Calculated properties

* indium mononitride (space group F-43m), C_N defect, 1 of 16 replaced: WC (remark: doubtful: it includes the strain energy of another functional's geometry) substitution energy 3.08 eV
* ZrCd2 (space group I4/mmm), (110) surface, 6.6 Å film: PBEsol calculated band gap 0.00 eV
* In₆Ag₄Rb (space group P-6m2), Hg_Ag defect (9-fold site), with 8.33% mercury: r²SCAN+D3(BJ) density of states within about 0.4 eV of the Fermi level 0.328 states/eV per atom
* indium monoarsenide, film with its surfaces parallel to the (110) planes, approximately 11 Å thick, with Sb on the outermost As sites: PBEsol ionization potential 4.49 eV
* WMoC2 (space group Pmm2), Nb substituting for Mo, 12.5% Nb: PBEsol density of states within about 0.4 eV of the Fermi level 0.228 states/eV per atom
* GaAlN2 (space group P1), C substituting for N (site 3 of 6), 1 in 12: WC (remark: doubtful: it includes the strain energy of another functional's geometry) substitution energy 5.00 eV
* Hg2ZnTeS2 (space group Imm2): r2SCAN shear modulus (Hill average) 18.59 GPa, Young's modulus (Hill average) 50.16 GPa, highest zone-centre vibration of the computed cell 294.5 cm⁻¹, energy of mixing from Hg2ZnTe3 and Hg2ZnS3 in the Imm2 structure 23.58 meV/atom, Poisson's ratio (Hill average) 0.349, longitudinal speed of sound in a polycrystal 3.424 km/s
* AlAg (11-20) surface (space group R-3m), 7.3-Å-thick slab: PET-OMat-S (machine-learned potential) surface energy 0.82 J/m2
* gallium monophosphide (110) surface, 9.7-Å-thick slab: PBEsol ionization potential 5.36 eV [measured: ionisation energy = 5.98 eV (single crystal, (110) face, 1x1 surface)]
* Ga₂PBi (space group R3m): PBE density of states within about 0.2 eV of the Fermi level 0.170 states/eV per atom, mean Fermi velocity 4.459 10⁵ m/s
* NbTaC₂ (110) surface (space group P4/mmm), 4.5-Å-thick slab: LDA calculated band gap 0.00 eV
* WMoS3Se (space group P3m1), P substituting for Se, 1 in 4: PBE+D3(BJ) lattice constant a 3.185 Å, lattice constant c 12.07 Å, mean distance from the doped site to its 3 nearest neighbours 2.407 Å, change in volume per atom -1.450 %
* TaAlN₂O (010) surface (space group Cc), 12.2-Å-thick slab: vdW-DF-cx ionization potential 4.99 eV
* AlGaCu₂O₄ (10-10) surface (space group P-3m1), 5.0-Å-thick slab: PBEsol electron affinity 3.99 eV
* BiSc₂O₄Br (space group P4/mmm): PBEsol bulk modulus 102 GPa
* MoNbSe₄ (space group P-6m2): rev-vdW-DF2 lattice constant a 3.376 Å, lattice constant c 12.88 Å
* Ga₂PSb (100) surface (space group Pmn2₁), 8.3-Å-thick slab: LDA ionization potential 5.20 eV
* Ga₆Te₂SSe₃, freestanding sheet: r2SCAN mean distance to the nearest neighbour 2.448 Å, height between the outermost atoms 4.939 Å, lattice constant a 6.659 Å, mean distance from Te to its 3 nearest neighbours 2.643 Å, mean distance from S to its 3 nearest neighbours 2.330 Å
* Co2Cu (space group P-3m1), (10-10) surface, 8.5 Å film: PBEsol work function 4.60 eV
* Ge₅Si₂C (space group P3m1), V_Ge⁰ defect (site 3 of 5), relative to the pure elements, supercell of 32 atoms: PBEsol formation energy 2.49 eV
* Ba₃K (space group P6₃/mmc): PET-MAD-S 1.6 (machine-learned potential) volume 68.3 Å³/atom
* In2GaAlN4 (space group I-4), neutral In-on-Al antisite, under +1.5% of biaxial strain in the (001) plane, 32-atom cell, from the pure elements: PBEsol formation energy 3.25 eV
* HfZr2N3 (space group P-3m1), neutral N interstitial, 24-atom cell: AM05 density of states within about 0.4 eV of the Fermi level 0.248 states/eV per atom
* cryolite-type ScNa₃Cl₆, In_Sc defect, 1 of 4 replaced: PBEsol (remark: doubtful: it includes the strain energy of another functional's geometry) substitution energy 4.09 eV